Computed values

1. gahnite (ZnAl₂O₄): HSE calculated least direct gap 5.99 eV
2. CaThSe₃ in R3̄, no. 148: HSE calculated least direct gap 3.45 eV
3. ZrTi₂N₄ in R3̄m, no. 166: r²SCAN calculated band gap 0.80 eV
4. PtSn₂S₆ in P3̄1m, no. 162: r2SCAN+rVV10 volume 22.1 Å³ per atom